{"compound": "PaP2", "space_group": "P4/nmm", "system": "neutral P vacancy (5-fold site), 24-atom cell", "method": "LDA+SOC", "DOS within ~0.4 eV of EF [states/eV per atom]": 1.192}
{"compound": "tetragonal Nb5Fe4Si4", "space_group": "I4/m", "system": "neutral Nb-on-Fe antisite defect, 26-atom cell", "method": "DFT (PBEsol)", "DOS within ~0.4 eV of EF [states/eV per atom]": 0.664}
{"compound": "monoclinic TiMo3S6Se2", "space_group": "Pm", "system": "neutral Ti-on-Mo antisite defect (site 3 of 3), 24-atom cell", "method": "GFN1-xTB (tight binding)", "remark": "doubtful: it relaxed to a cell whose proportions differ from the given one's by over 8%", "DOS within ~0.4 eV of EF [states/eV per atom]": 0.686}
{"compound": "tetragonal Ti3O4", "space_group": "I4/mmm", "method": "DFT (PBEsol)", "DOS within ~0.4 eV of EF [states/eV per atom]": 0.361}
{"compound": "cubic Ti4Co7Ge6", "space_group": "Im-3m", "system": "neutral interstitial O atom, 34-atom cell", "method": "DFT (r2SCAN)", "remark": "doubtful: the average over energy may be far from the value at the Fermi level itself, and can even change the other way", "DOS within ~0.4 eV of EF [states/eV per atom]": 0.700}
{"compound": "monoclinic La5Ir2O12", "space_group": "C2/m", "system": "Ru atom occupying an Ir lattice site, 1 in 4", "method": "hybrid DFT (HSE06)", "remark": "doubtful: the cell isn't fully relaxed", "DOS within ~0.4 eV of EF [states/eV per atom]": 0.004, "total spin magnetic moment of the cell [μ_B]": 1, "highest spin magnetic moment among all atomic sites [μ_B]": 1.270}
{"compound": "trigonal Mg3Y3Rh2Zn", "space_group": "P31m", "system": "neutral interstitial O atom, 27-atom cell", "method": "GAM", "DOS within ~0.4 eV of EF [states/eV per atom]": 0.618}
{"compound": "Cu3Au-type TiIr3", "system": "In atom occupying a Ti lattice site, 1 in 8", "method": "mBEEF", "DOS within ~0.4 eV of EF [states/eV per atom]": 0.717}
{"compound": "hexagonal Mg3Hf3Zr", "space_group": "P63/m", "method": "N12", "DOS within ~0.4 eV of EF [states/eV per atom]": 0.876}
{"compound": "Hf2Ti4In2C", "space_group": "I4/mmm", "system": "neutral In-on-Ti antisite, 36-atom cell", "method": "hybrid DFT (HSE06)", "DOS within ~0.4 eV of EF [states/eV per atom]": 0.602}
{"compound": "hexagonal Hf5Ir3", "space_group": "P63/mcm", "system": "Ti atom occupying a Hf lattice site (8-fold site), 1 in 20", "method": "DFT (r2SCAN)", "DOS within ~0.4 eV of EF [states/eV per atom]": 0.841}
{"compound": "PdSbF6", "space_group": "Fm-3m", "system": "neutral Sb vacancy, 32-atom cell", "method": "r2SCAN+SOC", "DOS within ~0.4 eV of EF [states/eV per atom]": 0.692}
{"compound": "triclinic Sr3Zn3Al", "space_group": "P-1", "system": "neutral Sr vacancy (15-fold site), 28-atom cell", "method": "DFT (PBEsol)", "DOS within ~0.4 eV of EF [states/eV per atom]": 0.687}
{"compound": "tetragonal La2Au4InGa3", "space_group": "P-4m2", "method": "r2SCAN+SOC", "DOS within ~0.4 eV of EF [states/eV per atom]": 0.484}
{"compound": "monoclinic Y6CSe3S2", "space_group": "C2/m", "method": "hybrid DFT (HSE06)", "DOS within ~0.4 eV of EF [states/eV per atom]": 0.295}
{"compound": "Ca8Sb5Te", "space_group": "I-4", "system": "Sn substituting for Sb (site 1 of 2), 1 in 10", "method": "DFT-LDA", "remark": "doubtful: the average over energy may be far from the value at the Fermi level itself, and can even change the other way", "DOS within ~0.4 eV of EF [states/eV per atom]": 0.390}